Simulation summary

compound  symmetry  system  theory  remark  result  observed
2H-YCuO2  P63/mmc  -0.5% biaxial strain in the (0001) plane  HSE06  -  calculated electronic band gap 4.0 eV  unstrained YCuO2 (phase not stated): optical gap = 3.5 eV
MgCd4SeS4  I-4  -  HSE06  -  formation energy from the elements -0.9 eV per atom  -
ScRhGa5  P4/mmm  -  GGA-PBEsol  -  average DOS within approximately ±0.2 eV of the Fermi level 0.296 states/eV per atom; Hill shear modulus 46.16 GPa; modulus of elasticity (Hill average) 120.6 GPa; c11 178.6 GPa; c12 43.00 GPa; c13 79.42 GPa  -
Sc3TaO  Pm-3m  -  HSE06  doubtful: it includes the strain energy of another functional's geometry  formation energy from the elements -1.0 eV per atom  -
PdPt2Sb2  R-3m  uniaxial strain ε = -2% along [1-100]  r2SCAN-L  -  average DOS within approximately ±0.2 eV of the Fermi level 0.380 states/eV per atom  -
ordered Si0.1Ge0.9  Cm  -  MACE-MPA-0 (machine-learned potential)  -  lowest zone-center optical phonon frequency (negative if imaginary) 78.18 1/cm  -
Cs2OsO2F4  C2/m  +2.4% [001] uniaxial strain, lateral dimensions fixed  GGA-PBEsol  -  calculated electronic band gap 1.2 eV  -
2H-chromium disulfide  -  shear strain of +1.8% between the [11-20] and [0001] directions  LDA  -  calculated electronic band gap 0.6 eV  -
CdAlSbS  R3m  -  GGA-PBEsol  -  mean atomic volume 27 Å^3/atom  -
Mg2PAt  I-42d  -  GGA-PBEsol  -  lowest zone-center optical phonon frequency (negative if imaginary) 41.13 1/cm; direction-averaged optical dielectric constant 6.001; directionally averaged long-wavelength refractive index 2.450; extraordinary minus ordinary refractive index -0.055  -
Al3GaPAs2Sb  P1  -  HSE06  -  density ρ 3.966 g/cc; mean nearest-neighbour (NN) spacing 2.446 Å; cell parameter a 5.749 Å; unit cell dimension b 5.749 Å; lattice parameter c 7.032 Å; mean separation ⟨d⟩ between gallium and its 4 closest neighbors 2.493 Å  -
Y2BC3  Imm2  -  r2SCAN+SOC  -  calculated electronic band gap 0.0 eV  -
W5VN6  P-6m2  -  PBEsol+DMFT  -  calculated electronic band gap 0.0 eV  -
ZnAs  Pbca  -2.4% uniaxial strain along [010], other dimensions held  r²SCAN  -  strain energy 5.253 meV/atom; axial stress under uniaxial loading (tensile positive) -3.690 GPa  -
ordered Zr0.5Ti0.5Te2  C2/m  uniaxial strain ε = +1.2% along [100]  rVV10  -  lowest zone-center optical phonon frequency (negative if imaginary) 47.82 1/cm  -
K2InTlI6  R3  -  GGA-PBEsol  -  formation energy from the elements -1.1 eV per atom  -